## Al<sub>4</sub>B<sub>4</sub>N<sub>4</sub>As<sub>3</sub>P (P-6m2, No. 187)
PBE+D3(BJ) results
ΔE<sub>mix</sub> vs. P-6m2 AlBNAs and P-6m2 AlBNP: -3.895 meV per atom